Computed values

Q: What does r2SCAN-L give for Sc2SbS (R-3m)?
A: The density of states within about 0.4 eV of the Fermi level is 0.470 states/eV per atom.

Q: What does r2SCAN+D3(BJ) give for a neutral O vacancy (site 2 of 8) in ZrTiGe2O8 (Cm) (36-atom cell, from the pure elements)?
A: The formation energy is 3.4 eV.